Simulation summary

r2SCAN meta-GGA run on amorphous InGaZnO4 of low density (5.53 g/cm³), O atom (bonded to 2 In and 1 Ga; 2.69 Å from the defect) at an O vacancy holding one H (charge +1; as H on metal; the missing O was bonded to 1 In, 1 Ga and 2 Zn; nearest metals Ga at 1.9 Å, Zn at 2.0 Å, In at 2.3 Å, Zn at 2.6 Å and Ga at 3.5 Å) (remark: not checked against measurements; a learned potential made the glass; without the cell's charged background, about 0.2 eV higher per unit of positive charge; with the core hole its sign may differ) finished: O 1s binding energy shift without final-state effects, relative to the O average in the defect-free film = 0.21 eV, initial-state chemical shift of the O 1s XPS binding energy from the same atom's defect-free value = 0.03 eV